First-principles data

Task: estimate the DFT (PBEsol) result for a neutral Se vacancy (V_Se) (site 2 of 2) in Sc4GeTeSe2 [P2/m] (32-atom cell).
Answer: DOS near EF (about ±0.4 eV) 0.454 states/eV per atom

Q: What does PBEsol+SOC give for the (100) BaPt2Al2 surface [P4/nmm] (8.9 Å film) (remark: doubtful: it includes the strain energy of another functional's geometry)?
A: The surface energy is 0.96 J/m^2.

Q: What does DFT (PBEsol) give for the (100) eta-UO3 surface (13.0 Å film)?
A: The surface energy is 0.71 J/m^2.

Q: What does r2SCAN+rVV10 give for the (11-20) MnSb2O6 surface [P-31m] (5.2 Å film) (remark: doubtful: the cell's symmetry or starting geometry may have kept it from a lower structure)?
A: The total magnetic moment per atom is 0.33 μB per atom.

Task: estimate the DFT (PBEsol) result for a neutral Pd vacancy (V_Pd) (site 4 of 7) in Pd13In3 [Amm2] (32-atom cell, Pd-rich).
Answer: E_form 1.55 eV

Task: estimate the WC result for Sc5SnTe5 [C2/m].
Answer: DOS near EF (about ±0.4 eV) 0.324 states/eV per atom

Task: estimate the SOGGA11 result for Ta3W3B4 [C2].
Answer: DOS near EF (about ±0.4 eV) 0.319 states/eV per atom

Task: estimate the r2SCAN meta-GGA result for the (11-20) surface of Ga4BAs3Sb2 [R3m] (8.0 Å film).
Answer: mean NN distance 2.386 Å, distance between the top and bottom atomic planes of the slab 7.174 Å and shortest interatomic contact 2.253 Å

Task: estimate the DFT (PBEsol) result for the (101) surface of V5MnFe4 [P4/mmm] (11.1 Å film).
Answer: surface energy 3.37 J/m^2

Task: estimate the r2SCAN meta-GGA result for Ni at the Zn position (Ni_Zn) (next to 4 Al, 4 Hf and 4 Zn) in Hf2Zn3Al3 [Pmmm] (1 in 12) (remark: doubtful: the average over energy may be far from the value at the Fermi level itself, and can even change the other way).
Answer: DOS near EF (about ±0.4 eV) 0.296 states/eV per atom

Task: estimate the DFT (PBEsol) result for SnPb2CdTe4 [P2/m].
Answer: Debye characteristic temperature from elastic data 178.2 K

Task: estimate the SCAN+rVV10 result for the (100) In2AlAs2Sb surface [I-4m2] (8.6 Å film).
Answer: ionization potential 4.83 eV

Task: estimate the r2SCAN meta-GGA result for B3AlNP3 [Amm2].
Answer: bulk modulus 165 GPa

Task: estimate the r2SCAN meta-GGA result for Fe3SnGe [R-3m] (remark: doubtful).
Answer: bulk modulus 102 GPa

Q: What does DFT (PBEsol) give for the (11-20) SrZn2In surface [R3m] (4.4 Å film)?
A: The vacuum work function is 3.69 eV.

Task: estimate the DFT (PBEsol) result for V substituting for Ti (13-fold site) in Ti4Rh3Co [P4/mmm] (1 in 16) (remark: doubtful).
Answer: total spin magnetic moment of the cell 4.83 μB

Q: What does r2SCAN meta-GGA give for a neutral O interstitial in Ba3Ti2PbO9 [Amm2] (30-atom cell)?
A: The maximum atomic displacement in the host lattice is 0.796 Å.

Task: estimate the vdW-DF3-opt1 result for ordered Hf0.5Ti0.5Pd2Al [P-6m2].
Answer: DOS near EF (about ±0.2 eV) 0.669 states/eV per atom

Q: What does r2SCAN meta-GGA give for a neutral Mo-on-Ti antisite defect (Mo_Ti) in Ti2MoBi [P4/mmm] (32-atom cell)?
A: The DOS near EF (about ±0.4 eV) is 0.685 states/eV per atom.

Task: estimate the PET-MAD-S 1.6 (machine-learned potential) result for a neutral Pt-on-Zr antisite in Zr4PtSi [P4/mcc] (24-atom cell, from the pure elements).
Answer: E_form -0.35 eV

Task: estimate the HSE06+D3 result for a 2D form of TlOCl [Pmmn] (1 layer).
Answer: mean NN distance 2.328 Å, out-of-plane distance between the outermost atoms 5.805 Å, length of lattice vector a 3.671 Å and b-axis lattice constant 4.160 Å

Q: What does DFT-LDA give for Sb4TeSe3Br4 [P3m1]?
A: The theoretical electronic band gap is 0.72 eV.

Q: What does r2SCAN meta-GGA give for As at the P position (As_P) (site 2 of 2) in MgCu2P2O8 [P1] (1 in 8)?
A: The total spin magnetic moment of the cell is 0.000 μB and the maximum local spin moment is 0.722 μB.

Task: estimate the DFT (PBEsol) result for the (0001) surface of Fe4CoGa2 [R-3m] (11.6 Å film).
Answer: vacuum work function 4.38 eV

Task: estimate the vdW-DF3-opt2 result for Pb at the Ga position (Pb_Ga) (site 3 of 4) in Ga4AlN2P3 [R3m] (1 in 12).
Answer: DOS near EF (about ±0.4 eV) 0.175 states/eV per atom

Task: estimate the r2SCAN+rVV10 result for the (0001) V3Ru2Fe2 surface [R-3m] (5.9 Å film) (remark: doubtful).
Answer: total magnetic moment per atom 0.34 μB per atom

Task: estimate the HSEsol result for a neutral Sc vacancy (V_Sc) in Sc2HfGa5 [I4mm] (64-atom cell).
Answer: DOS near EF (about ±0.4 eV) 0.352 states/eV per atom

Q: What does r2SCAN meta-GGA give for the (100) ordered MgSn0.5Si0.5As2 surface [I-4] (9.0 Å film)?
A: The surface energy is 0.88 J/m^2.

Q: What does HSE06 hybrid DFT give for the (010) ordered Mg0.5Zn0.5Se surface [Pmc2_1] (7.1 Å film)?
A: The theoretical direct gap Eg,dir is 3.324 eV.

Task: estimate the r2SCAN+SOC result for Ga at the Sb position (Ga_Sb) (4-fold site) in Sr2PdCu4Sb3 [C222] (1 in 9) (remark: doubtful: it includes the strain energy of another functional's geometry).
Answer: substitution energy E_sub 0.64 eV

Q: What does rVV10 give for a 2D form of 14H-PbI2 [P3m1] (2 layers)?
A: The energy of cleavage is 0.26 J/m^2.

Q: What does DFT (PBEsol) give for N at the C position (N_C) (site 2 of 2) in Si4C3Ge [Pmm2] (8.33% N) (remark: doubtful: the cells may differ in a second way, such as a distortion that only some of them made, so their differences needn't come from the stated change)?
A: The DOS near EF (about ±0.4 eV) is 0.098 states/eV per atom.